Computed values

Crystal & Symmetry & Case & Method & Result \\
\hline
2H-MoSe$_{2}$ & - & interstitial Ni (Ni$_{i}$) & HSE & r$_{min}$(Ni–Se), charge state q = +1 2.27 Å \\
GeAsSe & Pnna & interstitial Ni (Ni$_{i}$) & HSE & r$_{min}$(Ni–Se), charge state q = +2 2.44 Å; r$_{min}$(Ni–As), charge state q = +1 2.36 Å; r$_{min}$(Ni–Ge), charge state q = 0 2.27 Å \\